At the HSE06+SOC level, free carriers (electrons) in layered lithium niobite shows a maximum PF/τ at 300 K of 19 ×10¹⁰ W/(m K² s), a maximum PF/τ at 600 K of 44 ×10¹⁰ W/(m K² s) and a maximum PF/τ at 900 K of 66 ×10¹⁰ W/(m K² s).